| Compound | Symmetry | Method | Mean distance from Hf to its 4 nearest neighbours [Å] | Mean distance from Zr to its 4 nearest neighbours [Å] |
|---|---|---|---|---|
| HfZrN2O | Cm | PBEsol | 2.122 | 2.138 |